{"compound": "bromellite (beryllium oxide)", "system": "Ba replacing Be", "method": "DFT-HSE06", "remark": "this charge state isn't settled", "shortest Ba–O separation, defect charge +2 [Å]": 2.18, "barium displacement from the lattice site in the +2 charge state [Å]": 0.11, "shortest Ba–O separation, defect charge +1 [Å]": 2.16, "barium displacement from the lattice site in the +1 charge state [Å]": 0.16, "shortest Ba–O separation, defect charge 0 [Å]": 2.24, "barium displacement from the lattice site in the 0 charge state [Å]": 0.13}